r2SCAN on r2SCAN+rVV10 geometries predicts that a freestanding (112)-oriented tetragonal ZrO2 (P42/nmc) thin film with a thickness of 8 cation layers (surface cell repeated 1 by 2, nothing adsorbed, indexed using cell edges of 3.6, 3.6 and 5.2 Å) (remark: not checked against measurements; it may have no barrier to the lower form; only metastable) has a surface energy (mean of both faces) of 1.67 J/m², an energy relative to the bulk monoclinic (P21/c) phase of 560.1 meV per cation and a magnitude of the difference between its faces' vacuum levels of 0.32 eV.
r2SCAN+rVV10 gives a freestanding (110)-oriented tetragonal Hf0.5Zr0.5O2 (P42/nmc) thin film with a thickness of 6 cation layers (indexed on a 3.6 × 3.6 × 5.2 Å cell, Hf and Zr in alternate planes, at +1.5% biaxial strain, bare, held to its symmetry) (remark: not checked against measurements; keeps its phase only while its symmetry is held) a surface energy (mean of both faces, relative to the equally strained crystal) of 2.28 J/m², an energy relative to the bulk monoclinic (P21/c) phase without strain of 755.3 meV per cation, an energy above the lowest structure found for this film of 207 meV per cation and a magnitude of the difference between its faces' vacuum levels of 0.00 eV.
one-shot HSE06 on r2SCAN+rVV10 orbitals and geometries predicts that a free-standing (111) film of 5 cation layers cut from cubic (Fm-3m) HfO2 (at +3% biaxial strain, bare, held to its symmetry) (remark: not checked against measurements; keeps its phase only while its symmetry is held) has a surface energy (mean of both faces, relative to the equally strained crystal) of 1.27 J/m² and an energy relative to the bulk monoclinic (P21/c) phase without strain of 664.4 meV per cation.